DFT results

Compound; Symmetry; Method; Result
Ti6Fe5Zn; Immm; DFT-r2SCAN; "magnetization 0.099 T; spin polarization at the Fermi level -14 %"
RbZnRuBr6; P312; r2SCAN+rVV10; magnetization 0.041 T